Computed values

compound & symmetry & system & method & remark & result \\
\hline
Pt in place of one Cu atom in the top plane of the Cu(111) surface & - & - & rev-vdW-DF2 & this method missed its lab check on pure metals & substitution energy (Pt taken from solid Pt, Cu returned to solid Cu) -0.59 eV; segregation energy (from the like site 4.1 Å deep, negative if this site is favored) -0.01 eV \\
wurtzite AlN with Ca on 4.17% of the cation sites and Zr on 4.17% of the cation sites & - & stress-free, one quasi-random Al44Ca2Zr2N48 cell, single domain & r²SCAN+rVV10 & - & clamped-ion piezoelectric constant e33 -0.46 C/m²; internal-strain part of the piezoelectric constant e33 2.18 C/m²; clamped-ion elastic constant C33 439 GPa \\
gaseous RuO & - & name: ruthenium monoxide & binary-encounter-Bethe (BEB) theory on Hartree-Fock orbitals with an ωB97M-V threshold & not checked against measurements; Hartree-Fock's electronic state may differ from DFT's & total electron-impact ionization cross section at 70 eV 6.85 Å²; total electron-impact ionization cross section at 100 eV 6.82 Å²; total electron-impact ionization cross section at 200 eV 5.70 Å²; total electron-impact ionization cross section at 500 eV 3.52 Å²; total electron-impact ionization cross section at 1000 eV 2.18 Å² \\
decomposition of surface-bound SiCl₂CH₃ to surface-bound CH₃ and SiCl₂ on silicon-terminated tetragonal WSi₂(112) & - & - & r²SCAN+rVV10//rev-vdW-DF2 & not checked against measurements & reaction energy (each species adsorbed separately) -0.30 eV \\
amorphous In-Zn-O with In:Zn = 5:1 & - & O atom (bonded to 3 In; 3.05 Å from the defect) at an O vacancy holding two H (charge +2; as one H on metal and a hydroxyl; the missing O was bonded to 3 In; nearest metals In at 2.1 Å, In at 2.1 Å, In at 2.3 Å, In at 3.4 Å and In at 3.6 Å) & DFT-r2SCAN & such values missed their lab check; a learned potential made the glass; includes a lasting rearrangement of the glass & quadrupole coupling C_Q of ¹⁷O 5.13 MHz; field-gradient asymmetry η 0.62 \\
amorphous InGaZnO₄ generated with a cooling rate of 3 K/ps & - & O atom (bonded to 2 In and 1 Ga; 3.44 Å from the defect) at an O vacancy holding one H (charge -1; as H on metal; the missing O was bonded to 3 Ga; nearest metals Ga at 1.9 Å, Ga at 2.4 Å, Ga at 2.5 Å, Ga at 2.7 Å and Zn at 3.4 Å) & DFT-r2SCAN & such values missed their lab check; a learned potential made the glass; it may ionize in a larger cell; metals trap two of the electrons, and in HSE06 such forms are almost never as stable as charge +1 & quadrupole coupling C_Q of ¹⁷O -4.78 MHz; field-gradient asymmetry η 0.66 \\
monoclinic HfO2 & P21/c & In on Hf's site, net spin 2 μB at charge +1 and 1 μB at charge 0 & DFT-HSE06 & the same atoms are lower as another defect; the host also self-traps holes; such energies were too low in their lab check & vertical photoionization energy (hole release from charge +1) 1.55 eV \\
SiO₂(101) (α-cristobalite, single SiOH: 4.9 nm⁻²) & - & O atom (in C9H24HfN3O3; bonded to O and C; accepting 2 H bonds from O) of the adsorbed product of the step O-Hf(NEtMe)3* + O3 → O-Hf(NEtMe)2(NMeCHMe-OOOH)* (earlier: Hf(NEtMe)4 binds at O-H and loses NEtMe as HNEtMe), areal coverage of 0.61 per square nanometer & PBEsol ΔSCF on r²SCAN+rVV10 geometries & not checked against measurements; the product may have lower forms; less sure, as electrons probably drifted into a level that the hole pulls down & core-level O 1s binding-energy shift (relative to O bonded to O in gaseous O3) -3.37 eV \\
polar dissociation of an isolated IrH₃ molecule to IrH₂⁺ and H⁻ by electron impact & - & - & PBE0-D3(BJ)//ωB97X-D3(BJ) & not checked against measurements & thermochemical threshold energy at 0 K 11.26 eV \\
NaTaO₃ crystallized in a perovskite lattice & - & (001) film, biaxial ε∥ = -1%, SG Pnma & DFT (LDA) & not checked against measurements & strain energy relative to the stress-free cell 13.6 meV per formula unit; mean in-plane stress (positive if tensile) -3.1 GPa \\
solid Ga(C4H11N)(Me)Cl2 (C4H11N has SMILES CC(C)(C)N) & - & molecular crystal, space group P212121, 4 formula units per primitive cell, hypothetical packing copied from the Al analogue & rev-vdW-DF2 & this method missed its lab check on differences between like compounds; this functional's sublimation energies depend on the pseudopotentials & static sublimation energy (no vibrations) 117.8 kJ/mol; sublimation enthalpy at 298 K 112.4 kJ/mol; energy to separate the crystal into unrelaxed molecules 130.0 kJ/mol; energy change of a free molecule on relaxing from its shape in the crystal -12.2 kJ/mol \\
gas-phase abstraction Ir(EtCp)(cod) + CH3 → Ir(cyclo[C(CHCH3)CHCHCHCH])(cod) + CH4 & - & cod: 1,5-cyclooctadiene & transition-state theory with Eckart tunneling on PBE0-D3(BJ)//ωB97X-D3(BJ) & not checked against measurements & log10 of the rate constant in cm³ molecule⁻¹ s⁻¹ (100 °C, high-pressure limit) -16.1; log10 of the rate constant in cm³ molecule⁻¹ s⁻¹ (200 °C, high-pressure limit) -15.6; log10 of the rate constant in cm³ molecule⁻¹ s⁻¹ (300 °C, high-pressure limit) -15.2; log10 of the rate constant in cm³ molecule⁻¹ s⁻¹ (400 °C, high-pressure limit) -14.9 \\
gaseous SiH(NH2)2 & - & name: diamidohydridosilicon & ωB97M-V without VV10//ωB97X-D3(BJ) & not checked against measurements & mean static electronic polarizability 7.81 Å³ \\
zinc-blende AlP & F-43m & Ge on Al's site, charge +1, no free-carrier scattering, 1e20 defects/cm³ & r²SCAN + T-matrix and Boltzmann transport & this method missed its lab check on dopants that give free carriers; the defect's scattering is probably a little low & lattice thermal conductivity at 300 K (free paths limited by boundaries to 20 nm) 12.1 W/(m K); lattice thermal conductivity at 300 K (free paths limited by boundaries to 100 nm) 26.0 W/(m K); lattice thermal conductivity at 300 K (free paths limited by boundaries to 1000 nm) 45.2 W/(m K) \\
reaction 5 Al(C2H5)3(g) + TiI4(g) → TiAl(s) + 4 Al(C2H5)2I(g) + 7 C2H2(g) + 21/2 H2(g) & - & - & ωB97M-V with measured sublimation enthalpies and rev-vdW-DF2's formation energy of the solid & this method missed its lab check & reaction enthalpy at 298 K 17.11 eV \\
LaCl₃ (101̄0) & - & reaction La* + PMe3(g) → La(PMe3)* at a top La atom (originally bonded to 8 Cl), periodic surface cell, 1.96 nm² in area & r²SCAN+rVV10 & not checked against measurements & reaction energy of the ligand's uptake -1.30 eV \\
bixbyite In2O3 & Ia-3 & Cu on In's site, charge 0, spin 1, on the In site with 6 O at a mean 2.18 Å, about S6 symmetry, nucleus: O with 1 Cu at 2.06 Å and 3 In at 2.16 to 2.22 Å, 2.06 Å from the atom with the most spin, mean of 6 alike & DFT-HSE06 & - & principal ¹⁷O hyperfine value (smallest in size) -10.7 MHz; principal ¹⁷O hyperfine value (middle in size) -10.8 MHz; principal ¹⁷O hyperfine value (largest in size) -49.8 MHz; core-polarization part of the isotropic ¹⁷O hyperfine coupling 10.7 MHz \\
the reaction SiBrCl3* → SiBrCl2* + Cl* on Si-terminated C54-TiSi2(111) & - & - & rev-vdW-DF2 & this method missed its lab check & activation barrier from the adsorbed reactant 0.58 eV; energy of the transition state relative to the gas-phase reactant 0.16 eV \\
initially bare Pt(111), after adsorbing 11.2 O per nm² & - & 0.80 nm² cell & RPBE//r²SCAN+rVV10 & a rebuilt layer, which a real surface needn't reach; r2SCAN+rVV10 missed its lab check on level shifts; r2SCAN+rVV10's magnetism here may be an artefact & work function 6.06 eV; change in work function from the unmodified surface 0.56 eV \\
oxygen vacancy in amorphous gallium–zinc oxide (Ga:Zn atomic ratio 1:2) & - & - & DFT-r2SCAN & a learned potential made the glass; not checked against measurements & standard deviation over sites of the lowest single-hop barrier (charge +2, the vacancy moves) 0.31 eV \\
gas-phase reaction SiH3Cl → SiH2 + HCl & - & - & RPBE//PBE0-D3(BJ) & not checked against measurements & reaction enthalpy at 298 K 292.8 kJ/mol \\
clean W(110) + 10.6 F/nm² & - & recoil ejection of F from the surface, F recoil perpendicular to and away from the surface, outermost site, 2 F–W surface bonds, cell area 0.85 nm², 0 K & RPBE on r²SCAN geometries & the same calculation in r2SCAN missed its lab check on differences between elements' cohesive energies & frozen-atom removal energy (to take neutral F far away with every atom frozen) 4.79 eV \\
Ti-doped t-HfO₂ (P42/nmc, 6.25% Ti on cation sites) & - & lattice-matched to the polar phase's (111) plane under +2% biaxial strain, own minimum-energy orientation, cation disorder from a single Hf₃₀Ti₂O₆₄ SQS & DFT (LDA) & not checked against measurements; the tetragonal cell is distorted, and is tetragonal only on average & shortest edge of the pseudocubic cell 5.016 Å; middle edge of the pseudocubic cell 5.027 Å; longest edge of the pseudocubic cell 5.132 Å \\
reaction Me-amd* → CH3NC(CH3)NCH2* + H* on Al-terminated RuAl(100) & - & Me-amd: N,N'-dimethylacetamidinate & harmonic transition-state theory on rev-vdW-DF2 & this method missed its lab check on barriers & log10 of the forward rate constant in s⁻¹ (200 °C) -2.9; log10 of the forward rate constant in s⁻¹ (300 °C) -0.2; log10 of the forward rate constant in s⁻¹ (400 °C) 1.7; log10 of the backward rate constant in s⁻¹ (300 °C, per site at unit coverages) 3.0 \\